Crystal & Space group & System & Method & Remark & Result \\
\hline
Mg5InAl9Te20 & P1, #1 & - & r²SCAN+rVV10 & - & bulk modulus 32 GPa \\
Fe3Ga2 & C2/m, #12 & - & DFT (r2SCAN) & - & net moment 1.5 μB per atom \\
RbSr3Cu12O16(101) slab & C2/m, #12 & - & DFT (r2SCAN) & - & surface energy 0.6 J/m² \\
NiTi6S14 & R-3, #148 & - & HSE06+D3 & - & computed band gap 0.5 eV \\
GaMoO3 & R-3, #148 & - & r²SCAN+U & - & bulk modulus 217 GPa \\
YHfNi2 & Amm2, #38 & - & DFT (r2SCAN) & - & bulk modulus 110 GPa \\
HgAu7TcSb7F48 & P-1, #2 & - & r²SCAN+rVV10 & the magnetic order is undecided & net moment 0.0 μB per atom \\
Pb15InTe16 & Im-3m & interstitial H & revTPSS & - & binding energy of one added H atom -0.61 eV; volume that one added H atom takes up 17.2 Å³; change of the cell's net moment with one H atom added 0.00 μB \\